r²SCAN on r²SCAN+rVV10 geometries run on α-cristobalite SiO2(101) with 4.9 single silanols per nm², adsorbed product of the step O-H* + MoOCl4 → O-MoOCl3* + HCl, coverage 0.61 per nm² (remark: the product may have lower forms) finished: shift of the vacuum level by the adsorbate (relative to the adsorbate-free surface) = -0.01 eV